GGA-PBEsol gives ordered Ba0.5Sr0.5AgGa3 in #38 a cell volume per atom of 21.5 A^3/atom.
r2SCAN+rVV10 predicts that CsAuCdTe2 in #67 has a formation enthalpy of -0.69 eV atom⁻¹.
DFT-LDA predicts that Cu2HgSnS2Se2 in Fmm2 (remark: doubtful: it includes the strain energy of another functional's geometry) has a formation enthalpy of -0.31 eV atom⁻¹.
WC gives Pd2Cl5F3 in Cm (-1.2% biaxial strain in the (001) plane) an energy difference ΔE with respect to the unstrained lattice of 1.195 meV atom⁻¹ and a mean in-plane normal stress in the tension-positive convention of -0.878 GPa.
r²SCAN predicts that InAl2PAs2 in #44 (pressure: 0.5 GPa) has a cell volume per atom of 23.5 A^3/atom.
SevenNet-l3i5 (machine-learned potential) gives V4GeTe8 in #216 a v_L (polycrystal) of 3.239 km s⁻¹, a transverse acoustic velocity v_T in polycrystalline form of 1.580 km s⁻¹ and a Debye temperature from elastic constants of 176.2 K.
r²SCAN predicts that RuGa2 in #70 ((001) biaxial strain, ε = +0.75%) has a cell volume per atom of 14.2 A^3/atom.
HSE03 gives graphite (C) in P63/mmc (+3.6% shear strain between [11-20] and [0001]) a calculated E_g of 0.00 eV. Experimentally, unstrained C (graphite, P63/mmc) has a band gap of 0.0 eV (0 K).